First-principles data

Within MS2, ordered Cs$_{0.5}$K$_{0.5}$Br$_{0.5}$I$_{0.5}$ [R3m, no. 160] (under uniaxial strain of +2% in the [0001] direction) is found to have a ΔE vs. the undeformed cell of 0.584 meV per atom and a tension-positive uniaxial stress of 0.217 GPa.
W$_{3}$TaN$_{4}$ [Pm, no. 6] was studied in AM05, where its N(E) within ~0.2 eV of E$_{F}$ equals 0.562 states/eV per atom.